Computed values

## erbium antimonide (100) [Fm3̄m] contact on rubidium hydride (100) [Fm3̄m]
r2SCAN+rVV10 with HSE06 band edges results
remark: this method failed a lab check: a barrier's change between two metals on one substrate; 4f levels left out
n-SBH: 0.273 eV
p-SBH: 3.63 eV

## silicon carbide (100) [F4̄3m] on a barium selenide (100) [Fm3̄m] substrate
r2SCAN+rVV10 with HSE06 band edges results
valence band offset ΔEv (positive if lower in BaSe): 1.01 eV
conduction band offset ΔEc (positive if lower in BaSe): 0.568 eV